First-principles data

Compound  Symmetry  Case  Theory  Remark  Result
Pd3AuZn4  P4/mmm  (110) slab, 4.1-Å-thick slab  r²SCAN  doubtful  density of states N(E) averaged over approximately EF ± 0.2 eV 0.309 states/eV per atom
W4STe7  P3m1  Sb substituting for Te (site 1 of 7), 1 in 28  rVV10  doubtful  ΔE_sub 1.09 eV
Pt8Al  I4/mmm  -  DFT-LDA  -  computed energy band gap 0.00 eV
Fe5Si3  Im-3m  substitutional Mn impurity at the Fe site (next to 8 Fe), doped with 20% manganese  HISS  -  density of states N(E) averaged over approximately EF ± 0.4 eV 0.208 states/eV per atom; electron spin polarization in an energy window around EF 91.75 %; net spin magnetization integrated over the cell 3 μ_B; largest single-site spin moment (m_max) 3.455 μ_B
TiMo2Se6  P3m1  neutral Se-site vacancy (site 3 of 6), 36-atom host supercell  r²SCAN  -  density of states N(E) averaged over approximately EF ± 0.4 eV 0.243 states/eV per atom
Zr5Pb3P  P63/mcm  neutral P vacancy, 36-atom cell, from the pure elements  PET-OMAD-S (machine-learned potential)  -  defect formation energy 2.72 eV
NaAg2BiBr6  R3  substitutional Ca impurity at the Na site, substitution level 1/4  DD-r2SCANH  -  computed max. energy gap near EF 2.879 eV; computed energy gap between occupied and unoccupied states 0.598 eV; net spin magnetization integrated over the cell 1 μ_B; largest single-site spin moment (m_max) 0.152 μ_B
Fe5Ni7  C2/m  (100) slab, 15.8-Å-thick slab  MACE-MPA-0 (machine-learned potential)  -  surface energy γ 2.62 J/m²